Calculated properties

Within GGA-PBEsol, a (0001)-oriented surface of hexagonal tantalum disilicide (8.7 Å thick) is found to have a surface energy of 2.59 J/m2.